First-principles data

| Compound | Symmetry | Theory | Remark | Result |
|---|---|---|---|---|
| monoclinic Na$_{2}$FeO$_{3}$ | C2/m | r2SCAN | - | site magnetic moment (max.) 3.06 Bohr magnetons; magnetisation μ$_{0M}$ 0.00 T; magnetic energy difference ΔE = E$_{other}$ − E$_{FM}$ (lowest-energy other order) -42 meV per magnetic atom |
| Rb2ReBr6 | Fm-3m | r2SCAN+rVV10 | - | site magnetic moment (max.) 1.97 Bohr magnetons; magnetisation μ$_{0M}$ 0.00 T; magnetic energy difference ΔE = E$_{other}$ − E$_{FM}$ (lowest-energy other order) -17.4 meV per magnetic atom |
| orthorhombic CoFeBO$_{4}$ | Pnma | r2SCAN | - | site magnetic moment (max.) 3.81 Bohr magnetons; magnetisation μ$_{0M}$ 0.00 T; magnetic energy difference ΔE = E$_{other}$ − E$_{FM}$ (lowest-energy other order) -111 meV per magnetic atom |
| tetragonal Y$_{5}$Bi$_{3}$ | I4/mmm | r2SCAN+rVV10 | the magnetic order is undecided | site magnetic moment (max.) 0.30 Bohr magnetons; magnetisation μ$_{0M}$ 0.05 T; magnitude of the spin polarisation of the Fermi-level density of states 27 %; magnetic energy difference ΔE = E$_{other}$ − E$_{FM}$ (lowest-energy other order) 0.0 meV per magnetic atom |